First-principles data

When bismuth niobate (space group I41/amd) is calculated with LAK, the calculated band gap Eg is 3.40 eV. In experiments on BiNbO4 (phase not stated), the band gap is 2.6 eV.
We ran PBE on the (0001) surface of hcp nickel (4.1 Å thick film) and found that its density of states within about 0.2 eV of the Fermi energy is 1.885 states/eV per atom, its degree of spin polarisation around EF is -80.36 % and its max. atomic spin moment ms is 0.729 μB.
When the (100) surface of Mg2SnSiN4 (space group I-4) (4.7 Å thick film) is calculated with HSE06@PBE, the calculated band gap Eg is 1.68 eV.
We ran r2SCAN+rVV10 on the (0001) surface of HfNi3 (space group R-3m) (19.0 Å thick film) and found that its WF is 4.69 eV.
We ran HSE06 on the (10-11) surface of magnesium phosphide (space group P-3m1) (12.5 Å thick film) and found that its calculated smallest direct gap is 2.153 eV. Experimentally, bulk Mg3P2 (Ia-3) has a band gap of 1.6 eV (approximate value).
When the (100) surface of Al4N3F3 (space group C2) (8.1 Å thick film) is calculated with PBE0@PBE, the electron affinity is 2.56 eV.
When Pt2CdIn3Zn2 (space group I4mm) is calculated with PBEsol, the cell volume per atom is 17.9 Å³ per atom.
We ran PBE on a manganese atom occupying a tin lattice site (MnSn) (next to 2 Ge and 2 Si) in Sn3Si3Ge10 (space group Imm2) (1 out of 6) and found that its cell length a is 8.311 Å, its b-axis length is 8.275 Å, its lattice parameter c is 11.63 Å, its average nearest-neighbor distance at the 4-coordinate dopant site is 2.476 Å and its change in cell volume per atom is -1.576 %.
We ran MACE-MPA-0 (machine-learned potential) on Cd2SeS (space group P-4m2) and found that its cell volume per atom is 28.2 Å³ per atom.
We ran HSE06 on Bi substituting for Ge in GeSiC2 (space group P-6m2) (1 in 9) and found that its calculated widest DOS gap near the Fermi level EF is 1.004 eV, its calculated highest occupied to lowest unoccupied eigenvalue gap is 0.479 eV, its M_tot per cell is 0.988 μB and its max. atomic spin moment ms is 0.121 μB.
We ran HSE06 on the (110) surface of zinc-blende GaSb (space group F-43m) (11.0 Å film) and found that its electron affinity is 3.82 eV. As measured, the (110) surface of GaSb (F-43m) has an electron affinity of 4.06 eV (single crystal, (110) face, photoelectric threshold minus gap).
We ran PBEsol on a (001) slab of Ni2Cu3 (film thickness ~12 Å, {110}-oriented with respect to the parent cubic axes, Ag in place of the outermost Cu) and found that its average nearest-neighbour interatomic distance is 2.465 Å, its z_max − z_min of the atomic positions is 11.62 Å and its substituent–host NN distance in the slab is 2.636 Å.
We ran PBE on Al2PAs (space group R-3m) and found that its lowest zone-center optical phonon frequency (negative if imaginary) is 130.2 cm⁻¹.
When a lead atom occupying an arsenic lattice site (PbAs) (8-fold site) in Hf2SiAs3 (space group P-4m2) (1 out of 12) is calculated with PBEsol, the density of states within about 0.4 eV of the Fermi energy is 0.295 states/eV per atom.
When the (110) surface of HgTe (space group F-43m) (14.1 Å film) is calculated with PET-OMat-S+D3(BJ) (machine-learned potential), the surface energy per unit area is 0.26 J/m².
When a niobium atom occupying a tantalum lattice site (NbTa) in tantalum(V) oxide (space group Cmmm) (1 out of 8) is calculated with PET-OMat-S (machine-learned potential), the energy of substitution is 1.18 eV.
We ran LDA on an atomically thin sheet of Zn2PI and found that its calculated band gap Eg is 1.17 eV.
We ran PBE on zinc metagermanate (space group C2/m) and found that its formation energy is -1.49 eV atom⁻¹.
When KNaBi8O12I2 (space group Immm) is calculated with RPBE, the harmonic average of the effective mass of holes over crystal directions is 1.471 m₀.
When the (11-20) surface of Cd2Hg2S3Se (space group P3m1) (6.4 Å thick film) is calculated with CHGNet 0.3.0 (machine-learned potential), the surface energy per unit area is 0.12 J/m².
We ran PBEsol on a neutral S vacancy (site 3 of 4) in MgZn3S4 (space group P3m1) (under +1% of biaxial strain in the (0001) plane, 32-atom cell, from the pure elements) and found that its formation energy E_f is 3.89 eV.
We ran PBEsol on a neutral vacant indium site (VIn) (site 3 of 3) in In7Te10 (space group R32) (34 atoms per supercell) (remark: doubtful) and found that its M_tot per cell is 0.496 μB and its max. atomic spin moment ms is 0.049 μB.
When WReS2Te2 (space group Pm) is calculated with PBE+D3(BJ), the cell volume per atom is 21.0 Å³ per atom.
When the (10-10) surface of wurtzite zinc(II) selenide (space group P63mc) (3.5 Å thick film) is calculated with PBEsol, the electron affinity is 3.43 eV. As measured, ZnSe (F-43m) has an electron affinity of 4.09 eV (approximate value).